Computed values

Within PBEsol on HSE06 geometries, Hf_{La}–O_{i} in hexagonal La2O3 (charge +2, spin 1/2, about C1 symmetry, nucleus: Hf with 6 O at 2.05 to 2.27 Å, part of the defect, 3.2 Å from the atom with the most spin) (remark: the isotropic part lacks core polarization) is found to have an isotropic hyperfine coupling constant of ¹⁷⁷Hf of -9.31 MHz and a ¹⁷⁷Hf dipolar HFC A_dip (A∥ = A_iso + 2A_dip) of -0.32 MHz. Within PBEsol on HSE06 geometries, Ba_{Hf}–Cu_{i} in m-HfO2 (charge 0, spin 1/2, about C1 symmetry, nucleus: Hf with 7 O at 2.05 to 2.30 Å, 3.8 Å from the atom with the most spin) (remark: hardly checked against measurements for such a metal; the isotropic part lacks core polarization) is found to have an isotropic hyperfine coupling constant of ¹⁷⁷Hf of 4.92 MHz and a ¹⁷⁷Hf dipolar HFC A_dip (A∥ = A_iso + 2A_dip) of 1.27 MHz. W_{Hf}–V_{Zr} in ordered Hf0.5Zr0.5O2 [Pc] (polar orthorhombic phase, Hf and Zr in alternate (001) planes, charge -1, spin 1/2, about C1 symmetry, nucleus: Hf with 7 O at 2.01 to 2.29 Å, 2.12 Å from the atom with the most spin) was studied in r²SCAN on HSE06 geometries (remark: this charge is never the stable one; the isotropic part lacks core polarization), where its isotropic hyperfine coupling constant of ¹⁷⁷Hf equals -22.0 MHz and its ¹⁷⁷Hf dipolar HFC A_dip (A∥ = A_iso + 2A_dip) equals -0.64 MHz. Within DFT-HSE06, La_{Hf}–P_{Si} in zircon-type HfSiO4 (charge +1, spin 1/2, about C2v symmetry, nucleus: Hf with 8 O at 2.08 to 2.34 Å, 2.15 Å from the atom with the most spin, mean of 2 alike) (remark: the isotropic part lacks core polarization) is found to have an isotropic hyperfine coupling constant of ¹⁷⁷Hf of -15.2 MHz and a ¹⁷⁷Hf dipolar HFC A_dip (A∥ = A_iso + 2A_dip) of 2.70 MHz.